Computed values

| compound | case | theory | result |
|---|---|---|---|
| first intermediate (IM1) of the aqueous In(OH)$_{2}$(H$_{2}$O)-AsH$_{2}$ + HCl reaction (In–As cleavage, InAs cluster model) | 3 further explicit waters, etchant at 1 mol/L, its parts already together, a path on which the metal first binds the new group; at this point: with the bond whole and a new group other than water on the metal | ωB97M-V/SMD//B3LYP-D4 | WBI of the In–As bond to the leaving group 0.97; IAO atomic charge at the In centre 1.17 e; leaving-arsenic IAO charge -0.13 e; In-Cl WBO (newly formed bond) 0.67 |
| intermediate in the aqueous cleavage of the In-As bond of In(OH)2(H2O)-AsH2 (a cluster model of InAs) by water | 3 further explicit waters, in pure water, hydrolysis; at this point: with the bond whole and no new group other than water on the metal | ωB97M-V/SMD//B3LYP-D4 | WBI of the In–As bond to the leaving group 0.48; IAO atomic charge at the In centre 1.47 e; leaving-arsenic IAO charge 0.29 e |